Calculated properties

When a neutral Si vacancy (site 1 of 8) in SiGe (R3m) (48-atom cell) is calculated with HSE06 hybrid DFT, the calculated electronic gap between occupied and empty levels is 0.000 eV.